* pristine GaAs (110) facet, surface Ga atom (bonded to 3 As, and to F of the adsorbate; 0.2 Å below the adsorbate-free surface's top heavy atom) beside reacted XeF2 (split into Xe (with no bond to the surface), F (on Ga) and F (on As)), surface coverage 0.74 nm⁻²: PBEsol ΔSCF on r2SCAN+rVV10 geometries (remark: its lab check passed, but had no case like this; other products may be lower) binding energy offset of the gallium 2p3/2 photoemission peak from the substrate's own peak -0.05 eV